Calculated properties

Q: What does ωB97M-V/C-PCM//B3LYP-D4 give for HF-mediated Si–N bond cleavage in the Si(NH2)3-NHSiF3 cluster model of SiN_x in water (explicit solvation by 3 further H2O, 1 mol dm⁻³ etchant, by an associative mechanism) (remark: this method missed its lab check; probably overstates the barrier, as another protonated group would leave first; ωB97M-V's Si-N barriers are far below those from measured etch rates)?
A: The Gibbs free energy barrier at 25 °C (largest rise from the reactants or any preceding minimum) is 85.3 kJ/mol and the log10 of the per-bond transition state theory rate in s⁻¹ at 25 °C in 1 M etchant is -2.1.

Task: estimate the DD-r2SCAN result for a hydrogen–magnesium defect pair (H_i–Mg_Si) in α-quartz O2Si (spin state with total moment 1 μB for defect charge -2 and 0 μB for defect charge -3) (remark: one charge is never the lowest (negative U); the pair isn't bound at some charges; an unsure charge correction; such values missed their lab check).
Answer: E_abs for electron photoemission to the conduction band from q = -3 (vertical) 6.00 eV and vertical emission energy for radiative capture of a hole by the defect in charge state -3 4.58 eV

Task: estimate the r²SCAN result for an O atom (bonded to 2 Ga and 1 Zn; to 3 Ga and 1 Zn without the defect; 2.49 Å from the defect) at an O vacancy holding one H (charge +1; as H on metal; the missing O was bonded to 1 In, 2 Ga and 1 Zn; nearest metals Ga at 1.8 Å, Ga at 2.1 Å, In at 2.2 Å, Zn at 2.4 Å and Zn at 3.6 Å) in In-Ga-Zn oxide (amorphous, 1:2:1 metal atomic ratio) (remark: such values missed their lab check; a learned potential made the glass).
Answer: C_Q(¹⁷O) -5.53 MHz and electric field gradient asymmetry parameter 0.59

Task: estimate the r²SCAN result for the chlorine interstitial (Cl_i) in Al3Ta [I4/mmm] (Al3Ti-type structure) (remark: not checked against measurements; may not be converged with the cell's size).
Answer: formation energy above that of the most favorable Cl site, at the Al-rich extreme where the formation energy of a native defect falls to zero 4.98 eV, formation energy above that of the most favorable Cl site, at the Ta-rich extreme where the formation energy of a native defect falls to zero 2.83 eV and defect formation energy relative to the lowest-energy Cl site, with chemical potentials halfway between their extremes 3.74 eV

Task: estimate the GGA-PBEsol result for C-doped antipolar orthorhombic Pbca ZrO2 with 3.12% of the cation sites occupied by C (relaxed lattice parameters and positions (zero stress), one Zr31CO64 SQS, no configurational averaging) (remark: not checked against measurements).
Answer: calculated band gap (counting any defect levels) 3.49 eV

Q: What does rev-vdW-DF2 give for BH2OC(CF3)(CHC(CF3)(O)) on Rh(111) (remark: a bond is so stretched that an adsorbate may be little more than its pieces; some starts fell apart, so it may be short-lived)?
A: The ΔE_ZPE,ads is -0.22 eV, the net Bader charge of the adsorbate is -0.73 e, the work function change upon adsorption at one adsorbate per 1.57 nm² is 0.23 eV and the highest unscaled harmonic adsorbate frequency ω_max is 3003 cm^-1.

Task: estimate the LDA on r2SCAN+rVV10 geometries result for tetragonal (P4mm) BaTiO3(001) sandwiched between RuO2-terminated SrRuO3(001) electrodes under short-circuit conditions (13 cation planes with BaO outermost, SrRuO3 (Pm-3m perovskite) strained to the film's in-plane cell, sharp-interface monodomain model) (remark: the same calculation in HSE06 missed its lab check; sensitive to spin; a band edge may be pinned at the Fermi level).
Answer: n-type SBH (polarization away from the interface) 0.65 eV, φBn at the interface where P points from the film into the electrode 0.15 eV, hole Schottky barrier height with polarization pointing away from the interface 1.09 eV and p-type SBH (polarization into the interface) 1.60 eV

Task: estimate the transition-state theory on rev-vdW-DF2 on r2SCAN+rVV10 geometries result for one CO2 molecule in porous low-k organosilicate glass (SiCOH) with two methyl groups per three Si atoms (simulated as Si27C18O45H54) (remark: not checked against measurements; the glass is a bond-switching model; may hold only below about 10^5 Pa; uncertain by an order of magnitude or more; a real film may be far more permeable; in some cells the gas only turns or shifts at the saddle, or the top is approximate, as no saddle converged, or a lower path may be missing, or one of the path's saddles is unconfirmed, so the barrier may be too low).
Answer: 5-cell median of log₁₀ permeability at 25 °C in the dilute limit, with permeability in mol·m/(m²·s·Pa) -11.5

Q: What does rev-vdW-DF2 give for the reaction Ru(Cp)* → Ru* + (Cp)* on Al-terminated RuAl(100) (remark: this method puts whole depositions too far uphill)?
A: The surface reaction energy ΔE, each adsorbate in its own cell is 1.48 eV.

Q: What does r²SCAN give for Pd on Si's site next to interstitial H in diamond cubic Si [Fd-3m] (charge +1) (remark: such values missed their lab check; one k-point can split like atoms by about 0.3 eV; the frozen core may make Si's shifts 10 to 20% too large)?
A: The initial-state Si 2p core-level binding-energy shift relative to the perfect crystal, averaged over 2 atoms 3.9 Å from the defect center is 0.33 eV and the initial-state Si 2p core-level binding-energy shift relative to the perfect crystal, averaged over 2 atoms 4.3 Å from the defect center is 0.30 eV.

Task: estimate the r2SCAN+rVV10 result for the etch step (*Ge)(*GeH)(*Si)SiH + HF(g) + H2O(g) → (*Ge)(*GeH)(*Si)SiF + H2(g) + H2O(g) (HF replacing H, with H2O as the proton's relay) on Si0.5Ge0.5(100)-2×1 capped with one H per dimer atom (initial Si site coordination: 1 H at 1.49 Å + 1 Si at 2.36 Å + 2 Ge at 2.40/2.45 Å, A_cell = 1.22 nm²) (remark: one random arrangement of the alloy).
Answer: product-state length of the new Si-F bond 1.61 Å

Q: What does HSE06 on r2SCAN+rVV10 geometries give for phosphorus-substituted Al0.67Sc0.33N in the wurtzite structure at an anion-site concentration of 8.33% (zero stress, single Al32Sc16P4N44 SQS, homogeneous polarization switching via the nonpolar h-BN-like phase)?
A: The calculated band gap (at the transition state) is 1.83 eV.

Q: What does ωB97X-D3(BJ) give for gaseous GeH2Cl⁻ (singlet, anion of: chlorogermyl radical)?
A: The r(Ge-H) (center to ligand) is 1.606 Å, the Ge–Cl distance is 2.353 Å, the Cl–Ge–H interatomic angle is 94 degrees and the H–Ge–H angle is 93 degrees.

Task: estimate the r²SCAN result for a freestanding NW (wire axis ∥ [10-10], D = 0.44 nm) of MoP [P-6m2] (6 atoms per unit cell, composition Mo3P3, T = 300 K, transport along the wire axis) (remark: not checked against measurements; partly reconstructed from the ideal cut; magnetic here, unlike the bulk, perhaps spuriously; another spin state competes).
Answer: ballistic conductance 0.993 G₀, ballistic conductance normalised to cross-sectional area 0.498 ×10¹⁵ S/m², ballistic conductance per unit area relative to bulk 0.840, electrical conductivity normalized to the bulk value for the same constant relaxation time 0.439 and G↑/(G↑ + G↓) in the ballistic limit (↑ = majority spin) 100 %

Q: What does binary-encounter-Bethe (BEB) theory on Hartree-Fock orbitals with an ωB97M-V threshold give for gaseous RuCl(NH2) (name: amidochlororuthenium) (remark: not checked against measurements; its ionization threshold is unsure; Hartree-Fock's electronic state may differ from DFT's)?
A: The σ_max (total electron-impact ionization) is 10.8 Å² and the peak position of the electron-impact ionization cross section is 74 eV.

Task: estimate the ωB97X-D3(BJ) result for gaseous SiH2(NMe2) (name: (dimethylamido)dihydridosilicon).
Answer: Hirshfeld charge on Si 0.21 e, charge from Hirshfeld population analysis on each terminal H bound to the central Si -0.08 e, Hirshfeld group charge q(NMe₂) -0.06 e, Hirshfeld ρs(Si) 0.69, Hirshfeld spin density on each terminal H of the central Si atom 0.06 and Hirshfeld spin population of the NMe2 group 0.19

Task: estimate the HSE06 on r2SCAN geometries result for monoclinic β-Ga2O3 (C2/m) with 4.17% of the Ga atoms replaced by La (1.6×10²¹ cm⁻³) (dopants: neutral and periodic, site neighbors: 6 O, lattice: undoped r2SCAN, site symmetry: m, SOC: off) (remark: not checked against measurements).
Answer: no. of free carriers per dopant (host conduction or valence band) 0.00 and calculated band gap of the pristine host 4.149 eV

Q: What does HSE06 on r2SCAN geometries give for an O atom (bonded to 4 Zn; 2.89 Å from the defect) at an O vacancy (charge +2; the missing O was bonded to 2 In and 2 Zn; nearest metals In at 1.8 Å, Zn at 2.2 Å, Zn at 2.5 Å, In at 2.9 Å and Zn at 3.2 Å) in amorphous In-Zn oxide (In:Zn = 1:5) (remark: such values missed their lab check; a learned potential made the glass)?
A: The C_Q(¹⁷O) is -2.13 MHz.

Task: estimate the RPBE ΔSCF on r2SCAN+rVV10 geometries result for a Cl atom (bonded to B) of intact adsorbed BCl3 on O(2×2)/Ru(0001) surface with hcp-site O at 1/4 ML coverage (adsorbed at an areal density of 0.99/nm²) (remark: not checked against measurements; at best metastable, as a reacted form is lower).
Answer: ΔBE(Cl 2p3/2) vs. Cl bonded to B in BCl3(g) (adsorbate-free surface work function Φ added) -3.00 eV

Q: What does PBEsol on r2SCAN geometries give for substitutional Al on the Nb site in amorphous Ni60Nb40 (arithmetic mean over sites) (remark: the same calculation in r2SCAN missed its lab check; a learned potential made the glass; only 2 sites gave a value; sites were chosen for an easy hop of the host's atom)?
A: The Ea(vacancy hop) − Ea(Nb self-hop), from barrier difference minus vacancy binding is -0.33 eV.

Task: estimate the r2SCAN+rVV10 result for AlMe2Cl adsorbed on hydroxylated monoclinic ZrO2(001), with 7.5 bridging OH per nm² (coverage 0.93 per nm², intact).
Answer: net Bader charge of the adsorbate 0.08 e and adsorption-induced change in vacuum level, ΔE_vac 0.31 eV

Task: estimate the HSE06 result for the nickel interstitial (Ni_i) in wurtzite AlN [P63mc].
Answer: distance between Ni and its nearest neighbor N in the +2 charge state 2.04 Å, distance between Ni and its nearest neighbor N in the +1 charge state 2.00 Å, distance between Ni and its nearest neighbor N in the 0 charge state 1.94 Å and distance between Ni and its nearest neighbor N in the -2 charge state 1.99 Å

Task: estimate the DD-PBE0 result for interstitial Cl in amorphous InGaZnO4 (cooled at 3 K/ps) (at a site where it rests at charge -1 as a chloride ion, with Cl bonded to Ga at 2.56 Å, Zn at 2.78 Å, Zn at 2.79 Å, Fermi level at the conduction band minimum, against ½Cl2) (remark: a learned potential made the glass; not checked against measurements; one site in one model).
Answer: E_f (q = -1) -1.07 eV

Task: estimate the ωB97M-V//ωB97X-D3(BJ) result for gas-phase SbCl5 fragmenting into SbCl4 and atomic chlorine (remark: not checked against measurements).
Answer: ΔE_diss(0 K) 2.41 eV

Task: estimate the ωB97M-V//PBE0-D3(BJ) result for the gas-phase reaction Cu(OMe) → Cu + OMe (remark: not checked against measurements).
Answer: BDE at 298 K 242.9 kJ/mol, ΔG_rxn at 298 K and 1 bar 209 kJ/mol, ΔG_rxn at 500 K and 1 bar 185 kJ/mol and ΔG_rxn at 700 K and 1 bar 162 kJ/mol

Q: What does PBEsol (partly with r2SCAN force constants) + T-matrix and Boltzmann transport give for a fluorine-for-carbon substitution (F_C) in 4H-CSi [P63mc] (4H polytype, hexagonal (h) C site, neutral, 1 unpaired electron, F relaxed off the site, 1e20 defects/cm³) (remark: the same calculation in r2SCAN missed its lab check; leaves out scattering by the defect's spin or reorientation; from a small supercell, whose images affect the defect strongly; rough, as an atom is too loosely held to be harmonic)?
A: The average phonon-defect relaxation rate 1/τ at 2 THz, mass mismatch only is 0.0051 ns⁻¹, the average phonon-defect relaxation rate 1/τ at 3 THz, mass mismatch only is 0.026 ns⁻¹, the average phonon-defect relaxation rate 1/τ at 4 THz, mass mismatch only is 0.088 ns⁻¹, the average phonon-defect relaxation rate 1/τ at 6 THz, mass mismatch only is 0.55 ns⁻¹, the average phonon-defect relaxation rate 1/τ at 8 THz, mass mismatch only is 3.2 ns⁻¹ and the average phonon-defect relaxation rate 1/τ at 12 THz, mass mismatch only is 2.3 ns⁻¹.

Q: What does scalar-relativistic Hartree-Fock give for the Rh–In pair (neutral atoms, isolated) (zero of energy at infinitely separated atoms, lowest electronic state obtained) (remark: not checked against measurements)?
A: The interaction energy ΔE_int at 0.8 Å is 608.5 eV, the interaction energy ΔE_int at 0.9 Å is 378.8 eV, the interaction energy ΔE_int at 1 Å is 245.6 eV, the interaction energy ΔE_int at 1.1 Å is 161.8 eV, the interaction energy ΔE_int at 1.2 Å is 107.1 eV and the interaction energy ΔE_int at 1.3 Å is 71.35 eV.

Q: What does r2SCAN+rVV10 give for HfCl4 adsorbed on a full inhibitor layer of methanesulfonic acid (bound by MeSO3H + OH* → CH3SO3* + H2O; 4.2 per nm²), less one molecule per cell, on amorphous HfO2 with 6.7 OH per nm² (1.19 nm² cell) (remark: one patch of a glass that a learned potential made; the reference layer relaxed to a lower form)?
A: The minimum interatomic distance between Cl of the adsorbed molecule and H of the substrate surface is 2.14 Å, the minimum interatomic distance between Hf of the adsorbed molecule and O of the substrate surface is 2.34 Å, the shortest distance from the molecule's Hf to an inhibitor's O is 2.26 Å, the height of the precursor Hf atom above the topmost heavy atom of the undisturbed layer is -0.5 Å and the net charge of the adsorbed molecule by Bader charge analysis is -0.07 e.

Q: What does r2SCAN+rVV10 give for H-covered W(110) at a coverage of 3.5 H atoms/nm², starting from the clean surface (0.85 nm² slab cell) (remark: from a provisional projection)?
A: The mean ICOHP in the starting surface of the tungsten–tungsten back bonds that remain intact, surface W subsequently bonded to 1 added H is -2.60 eV and the final-state average ICOHP of the unbroken back bonds to W of surface W atoms having 1 added H neighbours is -2.51 eV.

Q: What does r2SCAN + T-matrix and Boltzmann transport give for a zirconium-for-indium substitution (Zr_In) in bixbyite In2O3 (In site with C2 symmetry, charge state +1, free-carrier scattering neglected) (remark: this method missed its lab check on dopants that give free carriers; the defect's scattering is probably a little low)?
A: The lattice thermal conductivity at room temperature for a defect concentration of 1 × 10¹⁷ cm⁻³ is 13.4 W/(m K), the lattice thermal conductivity (LTC) with 1 × 10^18 defects/cm^3 at room temperature is 13.4 W/(m K), the 300 K lattice thermal conductivity at a defect density of 1E19 cm-3 is 13.4 W/(m K), the κ_latt(300 K) at a defect concentration of 1×10²⁰ cm⁻³ is 13.1 W/(m K) and the lattice part of the thermal conductivity at room temperature with 1 × 10²¹ defects per cm³ is 11.3 W/(m K).

Task: estimate the r2SCAN-D4/SMD//B3LYP-D4 result for the aqueous cleavage of the Ga-O bond of Ga(OH)2(H2O)-OZn(OH)(H2O)2 (a cluster model of an oxide of In, Ga, Zn or Sn, such as IGZO or ITO) by HF with H3O⁺ (3 further explicit waters, etchant at 1 mol/L, its parts already together, a path on which the metal first binds the new group) (remark: this method missed its lab check; the change with temperature is unreliable; the metal has fewer neighbors than in many solids, so may react far more easily than its film; the metal may hold too few waters; ωB97M-V's barriers on metals are below measured ones; forms with a further bridge, which can be much lower, were left out).
Answer: log₁₀(k_TST/s⁻¹) per bond (80 °C, [preassociated etchant] = 1 M) 4.0

Q: What does rev-vdW-DF2 on r2SCAN+rVV10 geometries give for one He atom in organosilicate glass (SiCOH) with 25% of its bridges as Si-CH2-Si (Si32C16O48H32 model) (deepest energy well in a single cell, centered 3.18 Å from the closest atom of the undisturbed matrix, with a closest contact of 3.17 Å between He and O) (remark: not checked against measurements; the glass is a bond-switching model)?
A: The insertion energy (from the gas phase, negative when bound) is -0.04 eV.